{"formula": "Cu", "sg": "Fm-3m", "case": "free-standing 3.1 nm thick (111) film, 15 atomic layers, with 9 O atoms/nm² adsorbed in an ordered layer on the top face", "xc": "PBEsol on rescaled r2SCAN geometries", "remark": "functionals differ widely on its moments", "largest local magnetic moment on any atom [Bohr magnetons]": 0.00}
{"formula": "elemental ruthenium", "sg": "P63/mmc", "case": "cleavage fracture on a (0001) plane decorated with Sn_Ru substitutional defects, Sn coverage 3.95 atoms nm⁻² or 1 per 4 primitive 1×1 cells, no net cell charge, cleavage through a 2.13 Å interlayer gap", "xc": "r2SCAN", "remark": "r2SCAN probably overstates the clean faces' magnetism", "largest magnetic moment on any atom after rigid separation by 0.65 Å [Bohr magnetons]": 0.38, "largest magnetic moment on any atom after rigid separation by 0.9 Å [Bohr magnetons]": 0.52, "largest magnetic moment on any atom after rigid separation by 1.4 Å [Bohr magnetons]": 0.65, "largest magnetic moment on any atom after rigid separation by 2.2 Å [Bohr magnetons]": 0.67, "largest local moment μ_max in the unrelaxed, widely separated halves [Bohr magnetons]": 0.64}
{"formula": "Al3Hf", "sg": "I4/mmm", "case": "free-standing [110] nanowire (d = 0.48 nm), D0₂₂ phase, 6 atoms per 1D unit cell, Al4Hf2", "xc": "RPBE on rescaled r2SCAN geometries", "remark": "partly reconstructed from the ideal cut", "largest local magnetic moment on any atom [Bohr magnetons]": 0.37, "min. on-site moment μ_min (negative if antiparallel to μ_max) [Bohr magnetons]": -0.01, "Σμ_i over all atoms in the 6-atom cell [Bohr magnetons]": 0.78}
{"formula": "Fe", "sg": "Im-3m", "case": "cleavage through a sheet of Sn on Fe sites in the (100) plane, 3.22 Sn per nm² or 1 per 4 primitive cells of the plane, neutral cell, cut between atomic planes 1.39 Å apart", "xc": "PBEsol", "largest magnetic moment on any atom after rigid separation by 2.2 Å [Bohr magnetons]": 2.91, "largest local moment μ_max in the unrelaxed, widely separated halves [Bohr magnetons]": 2.89}
{"formula": "Al3Os2", "sg": "I4/mmm", "case": "free-standing [100] nanowire (d = 1.5 nm), 40 atoms/cell, cell formula Al24Os16", "xc": "PBEsol on rescaled r2SCAN geometries", "remark": "functionals differ widely on its moments; its moments gain little, and may vanish with more k-points", "largest local magnetic moment on any atom [Bohr magnetons]": 0.00}
{"formula": "niobium monophosphide", "sg": "I41md", "case": "isolated 1.09 nm thick (112) slab, 10 atomic layers thick, inequivalent surfaces, Nb-terminated top covered by an ordered fluorine overlayer at 3.4 atoms nm⁻²", "xc": "r2SCAN", "remark": "magnetic here, unlike the bulk, perhaps spuriously; functionals differ widely on its moments", "largest local magnetic moment on any atom [Bohr magnetons]": 0.38, "min. on-site moment μ_min (negative if antiparallel to μ_max) [Bohr magnetons]": -0.02, "Σμ_i over all atoms in the 21-atom cell [Bohr magnetons]": 0.52}
{"formula": "niobium monoarsenide", "sg": "I41md", "case": "isolated 1.13 nm thick (112) slab, 10 atomic layers thick, inequivalent surfaces, Nb-terminated top covered by an ordered fluorine overlayer at 3.2 atoms nm⁻²", "xc": "PBEsol on rescaled r2SCAN geometries", "remark": "functionals differ widely on its moments", "largest local magnetic moment on any atom [Bohr magnetons]": 0.00}
{"formula": "triniobium aluminide", "sg": "Pm-3n", "case": "isolated 0.2 nm thick (100) slab, 1 atomic layer, Al/Nb termination on both faces", "xc": "r2SCAN", "remark": "magnetic here, unlike the bulk, perhaps spuriously; functionals differ widely on its moments; another spin state competes", "largest local magnetic moment on any atom [Bohr magnetons]": 0.96, "min. on-site moment μ_min (negative if antiparallel to μ_max) [Bohr magnetons]": -0.01, "Σμ_i over all atoms in the 3-atom cell [Bohr magnetons]": 0.96}